Computed values

[HSE06] rhombohedral Mg4PdPt2 (space group R-3m, rhombohedral): second-order elastic constant C33 = 139.6 GPa, second-order elastic constant C44 = 34.42 GPa, Voigt-Reuss-Hill Poisson ratio ν_VRH = 0.324, longitudinal wave speed c_L in a polycrystal = 4.189 km/s, polycrystalline shear wave velocity = 2.139 km/s, Debye temperature from elastic constants = 274.4 K
[PBEsol] tetragonal Hg3NiTi8 (space group P4/mmm, tetragonal): second-order elastic constant C33 = 151.5 GPa, second-order elastic constant C44 = 74.43 GPa, Voigt-Reuss-Hill Poisson ratio ν_VRH = 0.340, longitudinal wave speed c_L in a polycrystal = 4.649 km/s, polycrystalline shear wave velocity = 2.287 km/s, Debye temperature from elastic constants = 298.9 K
[PBEsol] hexagonal GeRu3 (space group P63/mmc, hexagonal): second-order elastic constant C33 = 467.7 GPa, second-order elastic constant C44 = 9.90 GPa, Voigt-Reuss-Hill Poisson ratio ν_VRH = 0.461, longitudinal wave speed c_L in a polycrystal = 5.191 km/s, polycrystalline shear wave velocity = 1.400 km/s, Debye temperature from elastic constants = 199.4 K
[PBEsol] Ni5CuIn9 (space group P31m): second-order elastic constant C33 = 218.5 GPa, second-order elastic constant C44 = 58.12 GPa, Voigt-Reuss-Hill Poisson ratio ν_VRH = 0.287, longitudinal wave speed c_L in a polycrystal = 4.505 km/s, polycrystalline shear wave velocity = 2.464 km/s, Debye temperature from elastic constants = 315.0 K
[r2SCAN] rhombohedral C4HfNZr7 (space group R3m, rhombohedral): second-order elastic constant C33 = 295.6 GPa, second-order elastic constant C44 = 80.83 GPa, Voigt-Reuss-Hill Poisson ratio ν_VRH = 0.242, longitudinal wave speed c_L in a polycrystal = 6.489 km/s, polycrystalline shear wave velocity = 3.784 km/s, Debye temperature from elastic constants = 498.8 K
[PBEsol] rhombohedral FLuO (space group R-3m, rhombohedral), using the DyOF cell parameters: second-order elastic constant C33 = 136.4 GPa, second-order elastic constant C44 = 74.50 GPa, Voigt-Reuss-Hill Poisson ratio ν_VRH = 0.282, longitudinal wave speed c_L in a polycrystal = 4.522 km/s, polycrystalline shear wave velocity = 2.490 km/s, Debye temperature from elastic constants = 351.1 K
[WC] Sr2BiI (space group P4/mmm), on the lattice of Ca2BiI: second-order elastic constant C33 = 169.8 GPa, second-order elastic constant C44 = 7.63 GPa, Voigt-Reuss-Hill Poisson ratio ν_VRH = 0.333
[PBEsol] Cu5Cd2Al (space group I4/mmm): second-order elastic constant C33 = 148.2 GPa, second-order elastic constant C44 = 83.81 GPa, Voigt-Reuss-Hill Poisson ratio ν_VRH = 0.342, longitudinal wave speed c_L in a polycrystal = 4.613 km/s, polycrystalline shear wave velocity = 2.259 km/s, Debye temperature from elastic constants = 315.9 K
[PBEsol] hexagonal La3O (space group P6322, hexagonal): second-order elastic constant C33 = 76.48 GPa, second-order elastic constant C44 = 20.31 GPa, Voigt-Reuss-Hill Poisson ratio ν_VRH = 0.335, longitudinal wave speed c_L in a polycrystal = 3.317 km/s, polycrystalline shear wave velocity = 1.653 km/s, Debye temperature from elastic constants = 185.8 K
[SOGGA11] tetragonal H4Mg2Pd (space group I4/mmm, tetragonal): second-order elastic constant C33 = 162.7 GPa, second-order elastic constant C44 = 37.54 GPa, Voigt-Reuss-Hill Poisson ratio ν_VRH = 0.258, longitudinal wave speed c_L in a polycrystal = 5.444 km/s, polycrystalline shear wave velocity = 3.108 km/s, Debye temperature from elastic constants = 487.6 K
[r2SCAN] tetragonal CsI3Li2 (space group P-4m2, tetragonal): second-order elastic constant C33 = 20.28 GPa, second-order elastic constant C44 = 8.65 GPa, Voigt-Reuss-Hill Poisson ratio ν_VRH = 0.291, longitudinal wave speed c_L in a polycrystal = 2.490 km/s, polycrystalline shear wave velocity = 1.351 km/s, Debye temperature from elastic constants = 133.3 K
[SOGGA] Sr4SbAsBr2 (space group I-4m2): second-order elastic constant C33 = 43.66 GPa, second-order elastic constant C44 = 13.06 GPa, Voigt-Reuss-Hill Poisson ratio ν_VRH = 0.238, longitudinal wave speed c_L in a polycrystal = 3.517 km/s, polycrystalline shear wave velocity = 2.062 km/s, Debye temperature from elastic constants = 212.3 K